* Rh thermal ALD process [RhCl(PF₃)₂]2/H₂ on Rh(211), doses: 10 Pa for 2 s then 100 Pa for 10 s, with 5 s purges: a mean-field microkinetic model on rev-vdW-DF2 (worse than guessing on published processes) (remark: this model missed its lab check; every site acts as a step edge in the model) upper bound of the ALD temperature window, 50–400 °C scan 250 °C
* thermal ALD Ru on Ru(101̄1) (precursor Ru(C₆H₆)(CHD), reactant H₂O), doses: 10 Pa for 2 s then 100 Pa for 10 s, with 5 s purges, chd: 1,3-cyclohexadiene: a mean-field microkinetic model on rev-vdW-DF2 (worse than guessing on published processes) (remark: this model missed its lab check; the model has no sink for the precursor's carbon, so any that stays limits growth; no sign that the precursor is stable; rests on which adsorbates are assumed to crowd each other; the precursor may go on decomposing, so the real window may end far lower; the film may be impure) upper bound of the ALD temperature window, 50–400 °C scan 400 °C
* thermal Pt ALD on Pt(111) (Pt(CH₃)₂(COD)/purge/N₂O/purge), doses: 10 Pa for 2 s then 100 Pa for 10 s, with 5 s purges, cod: 1,5-cyclooctadiene: a mean-field microkinetic model on optB88-vdW//rev-vdW-DF2 (worse than guessing on published processes) (remark: this model missed its lab check; the precursor already loosens a ligand as it lands; the model has no sink for the precursor's carbon, so any that stays limits growth; no sign that the precursor is stable) upper bound of the ALD temperature window, 50–400 °C scan 400 °C
* thermal ALD of Co on Co(0001) from Co(Me-amd)2, then O2, then NH3, doses: 10 Pa for 2 s then 100 Pa for 10 s then 100 Pa for 10 s, with 5 s purges, Me-amd: N,N'-dimethylacetamidinate: a mean-field microkinetic model on optB88-vdW//rev-vdW-DF2 (worse than guessing on published processes) (remark: this model missed its lab check; the model has no sink for the precursor's carbon, so any that stays limits growth; no sign that the precursor is stable; saturation is unsure, as dense layers rebuild the surface) upper bound of the ALD temperature window, 50–400 °C scan 400 °C